First-principles data

Crystal & Space group & Case & Method & Remark & Result \\
\hline
α-zirconium nitride bromide & - & - & r2SCAN+D4 & - & calculated energy gap 2.22 eV \\
antiperovskite AlY3C & - & - & r2SCAN & - & hyperbolic bandwidth 0.00 eV; chroma C* 9; lightness in CIE L*a*b* colour space 74; red–green coordinate a* 1; yellowness (b*) -9; solar absorptivity of a planar surface 54 % \\
monoclinic ordered Ca3GeSe1.5S2.5 & Pm & - & a calculation of effective masses (r2SCAN on HSE06's structure, without spin-orbit coupling) & - & splitting between the top two valence bands at the VBM 0.60 eV; closest approach in energy of the next band to the lowest conduction band in the vicinity of the CBM 0.05 eV; closest approach in energy of the top valence band to the next lower band around the VBM 0.23 eV \\
tetragonal Mg2SbI & I-42d & - & r2SCAN+rVV10 & - & net magnetic moment μ 0.00 Bohr magnetons per atom \\
SrGa2Se4 & I422 & - & r2SCAN & - & net magnetic moment μ 0.00 Bohr magnetons per atom \\
AgSiBTe4 & I-4 & - & r2SCAN+rVV10 & - & density ρ 5.75 g/cm^3; atomisation energy per atom 3.44 eV atom⁻¹ \\
BaCoTi2O6 & Pmmm & - & r2SCAN+U & - & net magnetic moment μ 0.00 Bohr magnetons per atom \\
K22Si10O21 & P1 & - & an independent-particle absorption spectrum (r2SCAN, shifted to HSE06's gap) & - & birefringence value (Δn) at λ = 589 nm 0.153; real part of the complex refractive index at 589 nm 2.01; calculated offset of the absorption edge above Eg 0.01 eV \\
Ra2P2Se6 & R-3m & - & r2SCAN+rVV10 & - & density ρ 5.64 g/cm^3; energy above the lowest-energy combination of other phases 23 meV atom⁻¹; atomisation energy per atom 3.83 eV atom⁻¹ \\
orthorhombic ordered Hg0.5Cd0.5S & Ibam & gap: HSE06, wavelength: 589, thickness: 500 & an independent-particle absorption spectrum (r2SCAN+rVV10, shifted to HSE06's gap) & - & calculated offset of the absorption edge above Eg 0.29 eV; spread in the absorption edge across light polarizations 0.26 eV; abs. coeff. (589 nm) 0.00 per μm; photovoltaic efficiency limit for an absorber thickness of 500 nm 2.8 %; real part of the complex refractive index at 589 nm 2.68; birefringence value (Δn) at λ = 589 nm 0.514 \\
tetragonal MoTaRbO6 & P4_1 & - & r2SCAN & - & cell volume per atom 15.7 Å³ per atom \\
tetragonal Nd2Sb3Te & P4mm & - & r2SCAN+rVV10 & 4f moments left out & net magnetic moment μ 0.00 Bohr magnetons per atom \\
trigonal potassium trichloride & P-3c1 & - & r2SCAN+rVV10 & - & cell volume per atom 26.1 Å³ per atom \\
hexagonal molybdenum(IV) selenide & P6_3/mmc & - & HSE06+D3 & - & cell volume per atom 19.1 Å³ per atom \\
hexagonal CdAg4Sr & P-6m2 & - & r2SCAN & - & density ρ 7.85 g/cm^3; energy above the lowest-energy combination of other phases 0 meV atom⁻¹; atomisation energy per atom 2.59 eV atom⁻¹; electronic density of states at the Fermi level N(EF) 0.41 per eV per atom \\
trigonal Dy4O3Cl6 & P-31m & - & HSE06 & 4f levels left out & calculated energy gap 5.83 eV \\